[r2SCAN+rVV10] SiMe3Cl adsorbed on β-Si3N4(0001) with 6.0 OH and 6.0 NH per nm², molecular adsorbate, areal density 0.67 nm⁻² (remark: the surface is metastable, as it has a lower form): surface deformation energy = 0.14 eV, adsorbate strain energy (distortion/interaction analysis) = 0.02 eV, interaction energy (E_int) of the distorted fragments, adsorbate and surface = -0.62 eV, nonlocal dispersion contribution to the adsorption energy = -0.29 eV
[r2SCAN+rVV10] AlCl3 adsorbed on OH-terminated amorphous Al2O3 (7.2 OH nm⁻²), molecular adsorbate, areal density 0.90 nm⁻² (remark: one small patch, and a learned potential made the glass; the surface is metastable, as it has a lower form; a bond of the surface opens): surface deformation energy = 0.39 eV, adsorbate strain energy (distortion/interaction analysis) = 0.56 eV, interaction energy (E_int) of the distorted fragments, adsorbate and surface = -3.72 eV, nonlocal dispersion contribution to the adsorption energy = -0.34 eV, zero-point vibrational energy difference upon adsorption = 0.04 eV, top harmonic vibrational wavenumber of the adsorbate = 725 cm-1
[r2SCAN+rVV10] CO2 adsorbed on chlorinated m-HfO2(-111) (2.3 nm⁻² terminal Cl, 6.9 nm⁻² bridging Cl), molecular adsorbate, areal density 0.76 nm⁻²: surface deformation energy = 0.00 eV, adsorbate strain energy (distortion/interaction analysis) = 0.00 eV, interaction energy (E_int) of the distorted fragments, adsorbate and surface = -0.24 eV, nonlocal dispersion contribution to the adsorption energy = -0.13 eV, zero-point vibrational energy difference upon adsorption = 0.02 eV, top harmonic vibrational wavenumber of the adsorbate = 2407 cm-1
[r2SCAN+rVV10] AlMe2Cl adsorbed on bare Ni(100), coverage 1.04 per nm², intact (remark: at best metastable, as a reacted form is lower in r2SCAN+rVV10): surface deformation energy = 0.21 eV, adsorbate strain energy (distortion/interaction analysis) = 2.90 eV, interaction energy (E_int) of the distorted fragments, adsorbate and surface = -5.26 eV, nonlocal dispersion contribution to the adsorption energy = -0.52 eV
[r2SCAN+rVV10] N2(ads) on bare monoclinic-phase ZrO2(-111), molecular adsorbate, areal density 0.75 nm⁻²: surface deformation energy = 0.02 eV, adsorbate strain energy (distortion/interaction analysis) = 0.00 eV, interaction energy (E_int) of the distorted fragments, adsorbate and surface = -0.39 eV, nonlocal dispersion contribution to the adsorption energy = -0.12 eV, zero-point vibrational energy difference upon adsorption = 0.04 eV, top harmonic vibrational wavenumber of the adsorbate = 2434 cm-1
[r2SCAN+rVV10] Hf(OMe)4 adsorbed on bare θ-TaN(0001), ending in Ta, molecular adsorbate, areal density 1.12 nm⁻² (remark: partly dissociated, with a bond stretched by over 18%; the surface is metastable, as it has a lower form): surface deformation energy = 0.39 eV, adsorbate strain energy (distortion/interaction analysis) = 2.64 eV, interaction energy (E_int) of the distorted fragments, adsorbate and surface = -6.99 eV, nonlocal dispersion contribution to the adsorption energy = -0.99 eV
[r2SCAN+rVV10] MeSO3H adsorbed on Mo(110), with half a layer of O in threefold hollows (2×1), molecular adsorbate, areal density 0.89 nm⁻² (remark: at best metastable, as a reacted form is lower in r2SCAN+rVV10): surface deformation energy = 0.19 eV, adsorbate strain energy (distortion/interaction analysis) = 0.36 eV, interaction energy (E_int) of the distorted fragments, adsorbate and surface = -1.82 eV, nonlocal dispersion contribution to the adsorption energy = -0.38 eV
[r2SCAN+rVV10] HCOOH adsorbed on the clean C54 TiSi2(001) surface, molecular adsorbate, areal density 0.64 nm⁻² (remark: the thin slab distorts; the surface is metastable, as it has a lower form): surface deformation energy = 0.19 eV, adsorbate strain energy (distortion/interaction analysis) = 3.47 eV, interaction energy (E_int) of the distorted fragments, adsorbate and surface = -5.92 eV, nonlocal dispersion contribution to the adsorption energy = -0.27 eV, zero-point vibrational energy difference upon adsorption = 0.03 eV, top harmonic vibrational wavenumber of the adsorbate = 3695 cm-1
[r2SCAN+rVV10] SiH2(NEt2)2 adsorbed on bare Co(0001), coverage 0.68 per nm², intact (remark: at best metastable, as a reacted form is lower in r2SCAN+rVV10): surface deformation energy = 0.18 eV, adsorbate strain energy (distortion/interaction analysis) = 1.76 eV, interaction energy (E_int) of the distorted fragments, adsorbate and surface = -4.98 eV, nonlocal dispersion contribution to the adsorption energy = -0.98 eV
[r2SCAN+rVV10] CH4 on α-cristobalite SiO2(101) with 4.9 Si-CH3/nm², molecular adsorbate, areal density 0.61 nm⁻²: surface deformation energy = 0.01 eV, adsorbate strain energy (distortion/interaction analysis) = 0.00 eV, interaction energy (E_int) of the distorted fragments, adsorbate and surface = -0.14 eV, nonlocal dispersion contribution to the adsorption energy = -0.11 eV, zero-point vibrational energy difference upon adsorption = 0.04 eV, top harmonic vibrational wavenumber of the adsorbate = 3142 cm-1
[r2SCAN+rVV10] Hf(NEtMe)4 adsorbed on bare Cu(111), molecular adsorbate, areal density 0.67 nm⁻²: surface deformation energy = 0.36 eV, adsorbate strain energy (distortion/interaction analysis) = 1.09 eV, interaction energy (E_int) of the distorted fragments, adsorbate and surface = -3.36 eV, nonlocal dispersion contribution to the adsorption energy = -1.32 eV
[r2SCAN+rVV10] SiCl2/(2×2)-O/Ir(111) with a quarter monolayer of fcc-site O, molecular adsorbate, areal density 0.98 nm⁻² (remark: a bond of the surface opens): surface deformation energy = 2.32 eV, adsorbate strain energy (distortion/interaction analysis) = 0.09 eV, interaction energy (E_int) of the distorted fragments, adsorbate and surface = -6.83 eV, nonlocal dispersion contribution to the adsorption energy = -0.45 eV, zero-point vibrational energy difference upon adsorption = 0.08 eV, top harmonic vibrational wavenumber of the adsorbate = 901 cm-1